Calculated properties

Q: What does PBEsol give for HfN₅Nb₄ in Immm, orthorhombic (at 15 GPa)?
A: The DOS within ~0.2 eV of E_F is 0.331 states/eV per atom.